Simulation summary

LiSbP₂Se₆ [R3̄, no. 148]; r2SCAN; density: 4.19 g/cm³; energy above competing phases: -22 meV/atom; cohesive energy: 3.02 eV/atom
LaNi2P2 [I4/mmm]; r2SCAN; density: 6.60 g/cm³; energy above competing phases: 14 meV/atom; cohesive energy: 5.06 eV/atom; states at Fermi level: 0.61 per eV per atom
Sr2MnSi2O7 [P-421m]; r2SCAN; mean linear thermal expansion at 300 K in the full quasi-harmonic approximation by r2SCAN: 9.8 10⁻⁶/K; share of the positive part of the expansion at 300 K that modes with a negative Grüneisen parameter cancel, by r2SCAN: 1 %
HgZnBO₃ [Cm, no. 8]; r²SCAN+rVV10; formation energy: -1.7 eV/atom
CaPtGe [P6̄m2, no. 187]; PBEsol; magnetic moment: 0.0 μB/atom
Cs5AgCl4 [R-3m]; r2SCAN; magnetic moment: 0.0 μB/atom
HfSe [P6̄m2, no. 187]; PBE; magnetic moment: 0.0 μB/atom
CaHfMnH₆ [F4̄3m, no. 216]; r2SCAN; volume: 8 Å³/atom
Ba₂SbO₄ [C2/m, no. 12], gap: HSE06, wavelength: 589, thickness: 500; r²SCAN with independent particles and HSE06's gap; spread of the onset of absorption between polarisations: 1.50 eV; absorption coefficient at 589 nm: 0.00 per μm; limiting solar efficiency of a film 500 nm thick: 9.6 %; electronic permittivity by independent particles: 4.79
CdSb₂Se₄ [R3̄m, no. 166]; r²SCAN+rVV10; calculated band gap: 0.4 eV
Cs2AuF [Cmcm]; r²SCAN+rVV10; energy above competing phases: 40 meV/atom
Sr₃PdGa₅ [P6̄2m, no. 189]; PBEsol; density: 5.47 g/cm³; states at Fermi level: 0.70 per eV per atom
Zr₂Nb₂MoAl [C2/m, no. 12]; r2SCAN; formation energy: -0.2 eV/atom
CsCuS₂ [Cmcm, no. 63]; r2SCAN; volume: 33 Å³/atom
LiMg₄Sn₂ [P4/mmm, no. 123], wavelength: 250, thickness: 10; PBEsol; least plasma energy over polarisations: 4.78 eV; ratio of the second-greatest to the greatest of the three principal plasma energies: 0.99; reflectance at 250 nm: 76 %; plasmonic quality −ε1/ε2 at 250 nm: 2.41; lightness L*: 85; redness a*: -4
CuTiS2 [P63mc]; PBEsol; logarithmic mean energy of the phonons that couple: 14.8 meV; London penetration depth without defects: 71 nm; coherence length without defects: 72 nm; spread of the superconducting gap over the Fermi surface: 70 %; product of λ and the phonons' mean square energy: 297 meV²